Calculated properties

- Br1 Cl3 Cs1 I2 Rb1 Sn1 [C2, no. 5]: PBEsol (remark: doubtful: the cell and its end members may not have kept one structure) alloy formation enthalpy from the Fmm2 parent compounds Cs2SnBrCl3I2 and Rb2SnBrCl3I2 -2.508 meV per atom